Calculated properties

Task: estimate the DFT (PBEsol) result for hexagonal ordered Ba0.5Sr0.5HfS3 in P-6m2.
Answer: density 5.427 g cm⁻³, average nearest-neighbor distance 2.683 Å, lattice parameter along the a axis 6.712 Å, lattice parameter c 6.072 Å and mean distance d_avg of the 6 nearest atoms from the Hf site 2.515 Å

Q: What does PBE0@PBE give for InGaSSe in Pm (-0.75% uniaxial strain along [100])?
A: The calculated bandgap energy is 2.2 eV.

Q: What does DFT (PBEsol) give for rhombohedral ordered In0.5GaAl0.5O3 in R3 (-1.5% (0001) biaxial strain)?
A: The V/N is 10 Å3/atom.

Task: estimate the SevenNet-0+D3(BJ) (machine-learned potential) result for rock salt GaN (-4.5% (001) biaxial strain).
Answer: lowest zone-centre optic mode frequency (negative when imaginary) -268.9 cm-1

Task: estimate the DFT-LDA result for hexagonal K5TeCl3 in P-62m.
Answer: calculated bandgap energy 0.4 eV

Q: What does PET-OMat-S (machine-learned potential) give for rhombohedral Y4CdAs4S in R3m?
A: The bulk modulus is 45 GPa.

Task: estimate the non-SCC DFTB (tight binding) result for low cristobalite (SiO2) (under uniaxial strain of +2% in the [110] direction, other dimensions fixed).
Answer: strain-induced change in total energy 1.114 meV atom⁻¹ and uniaxial normal stress (compression negative) 1.330 GPa

Task: estimate the DFT (PBE) result for monoclinic NaLaAl2As2 in Pm.
Answer: E_f -0.5 eV/atom